Computed values

When the aqueous equilibrium [Ti(OH)4(H2O)2] ⇌ [TiO(OH)3]⁻ + 2 H2O + H⁺ is calculated with PBE0-D3(BJ)/SMD//B3LYP-D4 with 12 explicit outer waters (remark: the same calculation in ωB97M-V/SMD missed its lab check; the method's mean absolute error on like measurements is 2.2 log units), the acidity constant pK_a at 25 °C is 1.0. When the deprotonation of [Hg(OH)2(H2O)] to [Hg(OH)3]⁻ and H⁺ in aqueous solution is calculated with ωB97M-V/C-PCM//B3LYP-D4 with no outer waters and a literature proton hydration energy (remark: the same calculation in ωB97M-V/SMD missed its lab check), the acidity constant pK_a at 25 °C is 21.5.